Simulation summary

| formula | symmetry | system | functional | result |
|---|---|---|---|---|
| antifluorite Li2Te | Fm-3m | at 4 GPa | r2SCAN meta-GGA | calculated E_g (direct) 4.351 eV |
| Ga4Al2P3Sb3 | #115 | - | DFT-LDA | CBM effective mass 0.07 m₀ |